| crystal | system | method | remark | theoretical post-reaction bandgap of the thin slab with surface states included and the products still adsorbed [eV] |
|---|---|---|---|---|
| bare Si(100)-p(2×2) with asymmetric dimers | reaction SiH3(NiPr2) → SiH3* + NiPr2* (dissociative adsorption), 1.18 nm² surface cell | r2SCAN+rVV10 | its k-points omit Γ, so the gap may be too wide; the path was followed in a higher electronic state | 0.55 |